At the harmonic transition-state theory on rev-vdW-DF2 level, the surface reaction CH₃_ads → CH₂_ads + H_ads on single-crystal Ru(0001) (remark: this method missed its lab check on barriers) shows a log10 kf(200 °C) in s⁻¹ of 9.4, a log10 kf(300 °C) in s⁻¹ of 10.0, a log10 kf(400 °C) in s⁻¹ of 10.5 and a log10(k_rev/s⁻¹) at 300 °C, per site at unit coverages of 7.4. According to harmonic transition-state theory on r2SCAN+rVV10//rev-vdW-DF2, the reaction Mo(C6H6)2* → Mo(cyclo[CCHCHCHCHCH])(C6H6)* + H* on Mo(110) precovered with 1.1 C6H6 per nm² (simulation cell of 1.75 nm² in the surface plane) (remark: the same calculation in rev-vdW-DF2 missed its lab check on clean surfaces' barriers; may be too fast, as any rise to the separated fragments isn't counted) has a log10 kf(200 °C) in s⁻¹ of 6.4, a log10 kf(300 °C) in s⁻¹ of 7.6 and a log10 kf(400 °C) in s⁻¹ of 8.4. According to harmonic transition-state theory on r2SCAN+rVV10//rev-vdW-DF2, the reaction Ir(hfac)(CO)* → Ir(hfac)* + CO* on Ir(111) (hfac: hexafluoroacetylacetonate) (remark: the same calculation in rev-vdW-DF2 missed its lab check on barriers) has a log10 kf(200 °C) in s⁻¹ of 6.2, a log10 kf(300 °C) in s⁻¹ of 7.4, a log10 kf(400 °C) in s⁻¹ of 8.3 and a log10(k_rev/s⁻¹) at 300 °C, per site at unit coverages of 7.8. According to harmonic transition-state theory on optB88-vdW//rev-vdW-DF2, the reaction of adsorbed cyclo[CCHCHCHCHCH] with adsorbed O to adsorbed cyclo[CCCHCHCHCH] and OH on Rh(111) (remark: the same calculation in rev-vdW-DF2 missed its lab check on barriers) has a log10(kf/s⁻¹) at 200 °C, per site at unit coverages of -2.0, a log10(kf/s⁻¹) at 300 °C, per site at unit coverages of 0.7, a log10(kf/s⁻¹) at 400 °C, per site at unit coverages of 2.6 and a log10(k_rev/s⁻¹) at 300 °C, per site at unit coverages of 3.9. At the harmonic transition-state theory on optB88-vdW//rev-vdW-DF2 level, the reaction SiCl3I* → SiCl3* + I* on Si-terminated NbSi2(10-12) (remark: the same calculation in rev-vdW-DF2 missed its lab check on barriers) shows a log10 kf(200 °C) in s⁻¹ of 10.2, a log10 kf(300 °C) in s⁻¹ of 10.6, a log10 kf(400 °C) in s⁻¹ of 10.9, a log10(k_rev/s⁻¹) at 300 °C, per site at unit coverages of -1.1 and a log10 γ at 300 °C, γ = reaction probability per gas-surface collision of -0.9. At the harmonic transition-state theory on optB88-vdW//rev-vdW-DF2 level, the reaction cyclo[CH(SiCl2)CHCHCHCH]* → (Cp)* + SiCl2* on Si-terminated MnP-type RhSi(011) (axes b < a < c) (remark: the same calculation in rev-vdW-DF2 missed its lab check on barriers) shows a log10 kf(200 °C) in s⁻¹ of 4.0, a log10 kf(300 °C) in s⁻¹ of 5.7, a log10 kf(400 °C) in s⁻¹ of 7.0 and a log10(k_rev/s⁻¹) at 300 °C, per site at unit coverages of 8.8. At the harmonic transition-state theory on optB88-vdW//rev-vdW-DF2 level, the reaction CHC* → C2* + H* on Co/Si-terminated CoSi(100) precovered with 13.7 Si per nm² (1.17 nm² cell) (remark: the same calculation in rev-vdW-DF2 missed its lab check on clean surfaces' barriers) shows a log10 kf(200 °C) in s⁻¹ of -5.8, a log10 kf(300 °C) in s⁻¹ of -2.5 and a log10 kf(400 °C) in s⁻¹ of -0.1. According to harmonic transition-state theory on RPBE//rev-vdW-DF2, the reaction (Cp)* → cyclo[CCHCHCHCH]* + H* on Si-terminated IrSi(011) (axes b < a < c) has a log10 kf(200 °C) in s⁻¹ of 2.8, a log10 kf(300 °C) in s⁻¹ of 4.7, a log10 kf(400 °C) in s⁻¹ of 6.1 and a log10(k_rev/s⁻¹) at 300 °C, per site at unit coverages of 6.9.